Computed values

crystal, system, method, remark, result
a (111) superlattice of perovskite SrZrO3 and BaZrO3, "3 and 1 cation planes in turn, stress-free, space group P21, pseudocubic axes a ≤ b ≤ c, single domain at 0 K and fixed strain", r2SCAN+rVV10 with PBEsol's Born charges and ε∞, "not checked against measurements; the cell is polar, so this may be a frozen ferroelectric's response", effective dielectric permittivity across the layers for a field swing of ±1 MV/cm 39.5; out-of-plane ΔP at E = 1 MV/cm 3.41 μC/cm2; energy-storage density W at E = 1 MV/cm (E ⊥ layers) 1.70 J/cm³
perovskite SrZrO3:Cd (1 Cd_Sr per 8 f.u.), "stress-free, space group Pm, pseudocubic axes a ≤ b ≤ c, single domain at 0 K and fixed strain", DFT (PBEsol), "not checked against measurements; the cell is polar, so this may be a frozen ferroelectric's response", "large-signal εr (E ∥ a, ±1 MV/cm) 39.0; ΔPa at E = 1 MV/cm (stiffer polarity) 3.32 μC/cm2; energy storage density at 1 MV/cm along the a axis, in the stiffer sense 1.65 J/cm³; ΔPa at E = 1 MV/cm (softer polarity) 3.41 μC/cm2; energy storage density at 1 MV/cm along the a axis, in the softer sense 1.70 J/cm³"
perovskite SrZrO3 supercell of 8 formula units with 1 Zr replaced by Y and another 1 by Nb, "lowest arrangement found, stress-free, space group P-1, pseudocubic axes a ≤ b ≤ c, single domain at 0 K and fixed strain", DFT-LDA, not checked against measurements, "large-signal εr (E ∥ a, ±1 MV/cm) 48.8; induced polarization along the a axis at E = 1 MV/cm 4.24 μC/cm2; energy storage density at 1 MV/cm along the a axis 2.10 J/cm³"
rutile TiO2 with 4 P_Ti + 1 V_Ti per 16 f.u., "lowest arrangement found, stress-free, space group P1, the ideal rutile cell's axes a ≤ b, single domain at 0 K and fixed strain", r2SCAN+rVV10 with PBEsol's Born charges and ε∞, "this method missed its lab check; the rutile cell can't hold a distortion that may lower it; the cell is polar, so this may be a frozen ferroelectric's response; undoped rutile TiO2 comes out much too soft", "large-signal εr (E ∥ a, ±1 MV/cm) 32.5; ΔPa at E = 1 MV/cm (stiffer polarity) 2.78 μC/cm2; energy storage density at 1 MV/cm along the a axis, in the stiffer sense 1.39 J/cm³; ΔPa at E = 1 MV/cm (softer polarity) 2.80 μC/cm2; energy storage density at 1 MV/cm along the a axis, in the softer sense 1.40 J/cm³"
a (110) superlattice of perovskite SrZrO3 and BaZrO3, "1 and 1 cation planes in turn, stress-free, space group P42mc, pseudocubic axes a ≤ b, single domain at 0 K and fixed strain", DFT-LDA, "not checked against measurements; functionals disagree on whether it's polar; the cell is polar, so this may be a frozen ferroelectric's response", effective dielectric permittivity across the layers for a field swing of ±1 MV/cm 42.1; out-of-plane ΔP at E = 1 MV/cm 3.64 μC/cm2; energy-storage density W at E = 1 MV/cm (E ⊥ layers) 1.83 J/cm³
rutile-type TiO2 with 1 Zn on the Ti sublattice and 2 F on the O sublattice per 16-formula-unit cell, "lowest arrangement found, stress-free, space group C2/m, the ideal rutile cell's axes a ≤ b, single domain at 0 K and fixed strain", DFT-LDA, the same calculation in r2SCAN+rVV10 missed its lab check; functionals disagree on whether it's polar; undoped rutile TiO2 comes out much too soft, effective k value along c over ±1 MV/cm 205; ΔPc at 1 MV/cm 18.10 μC/cm2; energy storage density at 1 MV/cm along c 7.68 J/cm³
"perovskite-type SrZrO3 with 2 Nd and 1 vacancy, both on the Sr sublattice, per 8 formula units", "lowest arrangement found, stress-free, space group Pm, pseudocubic axes a ≤ b ≤ c, single domain at 0 K and fixed strain", DFT-LDA, not checked against measurements, "large-signal εr (E ∥ a, ±1 MV/cm) 30.0; ΔPa at E = 1 MV/cm (stiffer polarity) 2.54 μC/cm2; energy storage density at 1 MV/cm along the a axis, in the stiffer sense 1.27 J/cm³; ΔPa at E = 1 MV/cm (softer polarity) 2.59 μC/cm2; energy storage density at 1 MV/cm along the a axis, in the softer sense 1.31 J/cm³"
perovskite BaTiO3 with 1 La and 1 K co-substituted on the Ba site in 8 formula units, "lowest arrangement found, stress-free, space group Cm, pseudocubic axes a ≤ b ≤ c, single domain at 0 K and fixed strain", DFT-LDA, "the same calculation in r2SCAN+rVV10 missed its lab check; seems to include a switch that may be irreversible; the cell is polar, so this may be a frozen ferroelectric's response", "effective k value along b over ±1 MV/cm 253; polarisation response to a 1 MV/cm field along b, in the less polarisable sense 8.56 μC/cm2; Wst (1 MV/cm, E ∥ b, stiffer sense) 3.64 J/cm³; change in polarization on applying 1 MV/cm along the softer of the ±b directions 36.04 μC/cm2; stored energy density at 1 MV/cm along the b axis for the softer field polarity 3.91 J/cm³"